A 2D sheet of monoclinic In2TeSe [Cm] (4 layers) was studied in MGGAC, where its calculated bandgap equals 1.64 eV.
orthorhombic InAlO3 [Pnma] was studied in HISS+SOC, where its calculated bandgap equals 5.25 eV.
Within HSE06 hybrid DFT, a (10-10) slab of trigonal Fe2Co2PtNi [P-3m1] (10.5 Å film) is found to have a calculated bandgap of 0.00 eV.
Within HSE12, a (101) slab of tetragonal AgZn4 [I4/mmm] (8.2 Å film) is found to have a calculated bandgap of 0.00 eV.
The (101) surface of CaTaIr [P4/nmm] (11.2 Å film) was studied in r2SCAN meta-GGA, where its calculated bandgap equals 0.00 eV.
Within HSE12, a (110) slab of tetragonal Ru2NiAl2 [I4mm] (8.3 Å film) is found to have a calculated bandgap of 0.00 eV.
A (0001) slab of rhombohedral PtPd3Cu3 [R-3] (8.7 Å film) was studied in GGA-PBEsol, where its calculated bandgap equals 0.00 eV.
Within HISS, the (110) surface of MoPt3Cu2 [P4/mmm] (11.7 Å film) is found to have a calculated bandgap of 0.00 eV.
C54 TiGe2 [Fddd] was studied in TPSS, where its calculated bandgap equals 0.00 eV. In experiments on it, the band gap is 0 eV (metallic, no gap).
Within HSE06 hybrid DFT, a (001) slab of monoclinic AgPbAsS3 [P2_1/c] (3.6 Å film) is found to have a calculated bandgap of 2.37 eV.
Within GGA-PBEsol, monoclinic Ta11TiSn2Pb2 [C2] is found to have a calculated bandgap of 0.00 eV.
Within GGA-PBEsol, tetragonal Ti2Co5Cu [I4/mmm] is found to have a calculated bandgap of 0.00 eV.